First-principles data

vulcanite (cupric telluride) [No. 59], isolated sheet, 3-layer by PBE+D3(BJ) => cleaving energy 0.59 J m⁻²